DFT results

crystal & symmetry & method & remark & enthalpy of mixing ΔH$_{mix}$ from the Pnma end members HgS and HgSe [meV atom⁻¹] \\
\hline
ordered HgSe$_{0.5}$S$_{0.5}$ & P2$_1$/m, no. 11 & HSE06+D3(BJ) & doubtful: it includes the strain energy of another functional's geometry & 4.017 \\